Simulation summary

| compound | space group | case | theory | remark | result |
|---|---|---|---|---|---|
| interstitial F in amorphous InGaZnO4 of low density (5.24 g/cm³) | - | at a site where it rests at charge -1 as a fluoride ion, with F bonded to Zn at 1.96 Å, Zn at 1.98 Å, Fermi level at the conduction band minimum, against ½F2 | HSE06 (relaxed in HSE06) | a learned potential made the glass; not checked against measurements; one site in one model | defect formation energy, q = -1 -3.57 eV |
| dissociation of adsorbed MoO₂Br₂ into adsorbed MoO₂Br and Br on Mo(111) | - | - | optB88-vdW//rev-vdW-DF2 | this method puts whole depositions too far uphill | surface reaction energy ΔE, each adsorbate in its own cell -0.64 eV |
| Cu | Fm-3m | free-standing 1.99 nm diameter [110] nanowire, 69 atoms per repeat | r²SCAN | - | g(E_F), electronic density of states per atom at the Fermi level 0.331 states/(eV atom) |
| combined attack of HF(aq) and H₃O⁺(aq) that cleaves the Si–N bond in silicon nitride modeled as the cluster Si(NH₂)(OH)₂-NHSiH₃ | - | 3 additional explicit water molecules, 1 M preassociated etchant, associative pathway | PBE0-D3(BJ)/SMD//B3LYP-D4 | this method missed its lab check; the change with temperature is unreliable; probably overstates the barrier, as another protonated group would leave first; rough, as its top isn't a saddle; ωB97M-V's Si-N barriers are far below those from measured etch rates | common logarithm of the transition-state theory (TST) rate per bond per second with 1 molar pre-associated etchant at 80 °C 10.0 |